- perovskite IrSrO3, neutral Sr vacancy, Sr-rich: r2SCAN meta-GGA formation energy before geometry optimization 7.48 eV, ΔM_net 2.2 μ_B